PBEsol+U run on PrNiO3 (R-3c, rhombohedral) (remark: doubtful: the run may have ended in a false, metastable or unconverged electronic or spin state) finished: electronic density of states near the Fermi level (within about 0.2 eV) = 0.894 states/eV per atom, maximum site-projected spin moment = 1.673 μB
r²SCAN run on ordered TlAl0.5Ga0.5S2 (I-42m, tetragonal) finished: electronic density of states near the Fermi level (within about 0.2 eV) = 0.092 states/eV per atom
HSE run on Nb4Ta3Mo2 (P-3m1, trigonal) (remark: doubtful) finished: electronic density of states near the Fermi level (within about 0.2 eV) = 0.848 states/eV per atom
HSE run on vanadium monoxide (R-3m, rhombohedral) finished: electronic density of states near the Fermi level (within about 0.2 eV) = 0.448 states/eV per atom, Fermi velocity averaged over the Fermi surface = 8.213 10⁵ m/s
GGA-PBEsol run on HfSe (F-43m, cubic) finished: electronic density of states near the Fermi level (within about 0.2 eV) = 1.390 states/eV per atom, Fermi velocity averaged over the Fermi surface = 2.903 10⁵ m/s, direction-averaged Drude plasma frequency = 3.565 eV, mean ρ0 × λ over crystal directions = 11.37 10⁻¹⁶ Ω m², relative energy vs. the P-6m2 polymorph = 940.9 meV per atom
LDA run on sudovikovite (platinum diselenide), +2.25% shear strain between [11-20] and [0001] (remark: doubtful: it relaxed to a cell whose proportions differ from the given one's by over 8%) finished: electronic density of states near the Fermi level (within about 0.2 eV) = 0.277 states/eV per atom, Fermi velocity averaged over the Fermi surface = 4.746 10⁵ m/s, energy difference ΔE with respect to the unstrained lattice = 1.509 meV per atom, shearing stress = 1.089 GPa
r²SCAN run on Ag2ScGe (P4/mmm) finished: electronic density of states near the Fermi level (within about 0.2 eV) = 0.532 states/eV per atom, direction-averaged Drude plasma frequency = 5.441 eV, ħω_p,ab = 5.149 eV, ωp ∥ c = 5.982 eV, mean ρ0 × λ over crystal directions = 10.99 10⁻¹⁶ Ω m², ρλ perpendicular to the c-axis = 12.97 10⁻¹⁶ Ω m²
HSE run on LaRu2Ge2 (I4/mmm, tetragonal), on the lattice of LaCo2Ge2 finished: electronic density of states near the Fermi level (within about 0.2 eV) = 0.400 states/eV per atom